rev-vdW-DF2//r²SCAN+rVV10 run on bare TiN(100), reaction [CHO2]* + Mo(CO)6 → [CHO2]Mo(CO)5* + CO at a full inhibitor layer of HCOOH (bound by HCOOH → CHO2* + ½ H2; 5.6 per nm²), less one molecule per cell,, 1.78 nm² cell (remark: not checked against measurements; from a constrained structure, not a true saddle) finished: transition-state level, with the zero of energy at the separated reactants = 0.94 eV
r²SCAN+rVV10 run on bare Cu(111), reaction [C5H4N]* + HfCp2Me2 → Me* + [C5H4N]Hf(C5H5)2Me* (HfCp2Me2 = bis(cyclopentadienyl)dimethylhafnium) at a full inhibitor layer of pyridine (bound by pyridine → C5H4N* + ½ H2; 4.7 per nm²), 1.48 nm² cell (remark: not checked against measurements; from a constrained structure, not a true saddle) finished: transition-state level, with the zero of energy at the separated reactants = 4.58 eV, activation barrier from the adsorbed state = 5.20 eV
HSE06-D3(BJ)//r²SCAN+rVV10 run on hydroxylated monoclinic HfO2(-111), with 2.3 terminal OH and 2.3 bridging OH per nm², reaction Hf(NMe2)4 → Hf(NMe2)3* + NMe2* (Hf(NMe2)4 = tetrakis(dimethylamido)hafnium) at a full inhibitor layer of aniline (bound by aniline + OH* → C6H6N* + H2O; 4.6 per nm²), less one molecule per cell,, 1.31 nm² cell (remark: not checked against measurements; from a constrained structure, not a true saddle) finished: transition-state level, with the zero of energy at the separated reactants = 3.35 eV, activation barrier from the adsorbed state = 4.16 eV, inhibitor-induced shift in transition-state energy (inhibited minus uninhibited surface, each at its best site) = 5.71 eV
optB88-vdW//r²SCAN+rVV10 run on amorphous SiO2 with 4.1×10¹⁴ OH/cm², reaction O-H* + Cu(dmap)2 → O-Cu(dmap)* + Hdmap (Cu(dmap)2 = bis(1-dimethylamino-2-propoxo)copper) at a full inhibitor layer of (dimethylamino)trimethylsilane (bound by SiMe3(NMe2) + H* → SiC3H9* + C2H7N; 2.8 per nm²), 1.45 nm² cell (remark: not checked against measurements; one patch of a glass that a learned potential made; the slab has a lower form) finished: transition-state level, with the zero of energy at the separated reactants = 0.86 eV, energy of the adsorbed products relative to the separated reactants = 0.65 eV, overall reaction energy, separated reactants to separated products = 1.16 eV
rev-vdW-DF2//r²SCAN+rVV10 run on clean ruthenium (0001) surface, reaction [C3H4F3S]* + Ru(EtCp)2 → EtCp* + [C3H4F3S]Ru(EtCp) (Ru(EtCp)2 = bis(ethylcyclopentadienyl)ruthenium) at a full inhibitor layer of CF3C2H4SH (bound by CF3C2H4SH → C3H4SF3* + ½ H2; 5.7 per nm²), 1.57 nm² cell (remark: not checked against measurements; an inhibitor lifts off the surface, over an unknown barrier; includes a rearrangement of the surface; its electronic state is in doubt; the top may be a constrained point on the way into the layer) finished: transition-state level, with the zero of energy at the separated reactants = 7.22 eV
r²SCAN+rVV10 run on clean tungsten (110) surface, reaction HfCl4 → HfCl3* + Cl* at a full inhibitor layer of octylphosphonic acid (bound by OctPO3H2 → PC8H18O3* + ½ H2; 5.4 per nm²), 1.48 nm² cell (remark: not checked against measurements; a higher saddle may lie on the way; from a constrained structure, not a true saddle; includes a rearrangement of the surface; the inhibitors move aside, over an unknown barrier) finished: transition-state level, with the zero of energy at the separated reactants = 1.72 eV, activation barrier from the adsorbed state = 2.19 eV, inhibitor-induced shift in transition-state energy (inhibited minus uninhibited surface, each at its best site) = 4.74 eV
r²SCAN+rVV10 run on clean molybdenum (110) surface, reaction [C6H12BO2]* + MoCl5 → Cl* + [C6H12BO2]MoCl4* at a full inhibitor layer of pinacolborane (bound by HBpin → BC6H12O2* + ½ H2; 2.6 per nm²), 1.54 nm² cell (remark: not checked against measurements; the top is only an upper limit; the top may be a constrained point on the way into the layer) finished: transition-state level, with the zero of energy at the separated reactants = -1.42 eV